Computed values

r2SCAN+rVV10 gives BiScSe [P4/nmm] a compression modulus of 55 GPa.
DFT (r2SCAN) predicts that TaW2Si6 [C222] has a compression modulus of 222 GPa.
r2SCAN+rVV10 gives rhombohedral Y8BTe4S3 [R-3m, No. 166] a compression modulus of 79 GPa.
DFT (r2SCAN) predicts that cubic Ba2InSnO6 [Fm-3m, No. 225] has a compression modulus of 129 GPa.
r2SCAN+U predicts that tetragonal Mg30ZnCrO32 [P4/mmm, No. 123] has a compression modulus of 167 GPa.
r2SCAN+rVV10 predicts that monoclinic NiPSe3 (nickel phosphorus triselenide) [C2/m, No. 12] has a compression modulus of 36 GPa.
DFT (r2SCAN) gives hexagonal Y3PdPt2In3 [P-62m, No. 189] a compression modulus of 105 GPa.
DFT (r2SCAN) predicts that orthorhombic Mn5Co3 [Cmmm, No. 65] has a compression modulus of 145 GPa.
DFT (r2SCAN) predicts that monoclinic Ba2Pt2InSn3 [Cm, No. 8] has a compression modulus of 57 GPa.
DFT (r2SCAN) gives rhombohedral ZnRhF6 [R-3, No. 148] a compression modulus of 39 GPa.
DFT (r2SCAN) predicts that orthorhombic SmCoGe [Pnma, No. 62] has a compression modulus of 67 GPa.
DFT (r2SCAN) gives tetragonal NiPd3 [P4/mmm, No. 123] a compression modulus of 187 GPa.
DFT (r2SCAN) predicts that tetragonal YMo2Al4 [I4/mmm, No. 139] has a compression modulus of 141 GPa.
DFT (r2SCAN) gives Os3Sn7 [Im-3m] a compression modulus of 133 GPa.
DFT (r2SCAN) predicts that tetragonal Co2AgZn9 [P4/mmm, No. 123] has a compression modulus of 114 GPa.
DFT (r2SCAN) predicts that monoclinic Ca2Ag3Sn2 [C2/m, No. 12] has a compression modulus of 56 GPa.